| formula | space group | method | maximum refractive index over all polarization directions at a wavelength of 532 nm |
|---|---|---|---|
| BaPbTi₂O₆ | Amm2 | r2SCAN with the gap of HSE06, with independent particles | 2.48 |